Simulation summary

r²SCAN+rVV10 run on HgSe in Pm3̄n finished: mass per unit volume = 6.41 g/cc, energy relative to competing phases = 151 meV per atom, cohesive energy E_c = 1.82 eV/atom, total density of states (TDOS) at E_F = 0.01 per eV per atom [lab value: HgSe (F-43m): cohesive energy 344 kJ/mol (heats of formation); HgSe (cubic, F-43m): density 8.21 g/cm³ (298 K)]
r²SCAN+rVV10 run on LuTaOs2 in Fm-3m finished: shear modulus of elasticity = 120 GPa, elastic modulus = 308 GPa
r²SCAN run on Sc₁₅VRu₈OsPt₇ in Cm finished: volume = 16.6 Å³/atom
r²SCAN+rVV10 run on K₅(CN₂)₂(NH₂) in Pccn finished: stabilisation energy of the self-trapped hole relative to the delocalised hole = 0.61 eV, STH level depth = 1.61 eV
r²SCAN run on Al₅O₈ in P6₃mc finished: mass per unit volume = 3.67 g/cc, energy relative to competing phases = 111 meV per atom, cohesive energy E_c = 6.20 eV/atom, total density of states (TDOS) at E_F = 0.34 per eV per atom
GGA-PBEsol run on (211)-oriented Ta₂ReZn surface in Fm3̄m finished: surface formation energy = 2.31 J m-2
HSE run on Ca₂CdO₃ in Fddd finished: calculated band gap = 4.05 eV
r²SCAN run on AlZr₃Si₂Se₂S in Pmmn finished: magnetization M = 0.00 μ_B/atom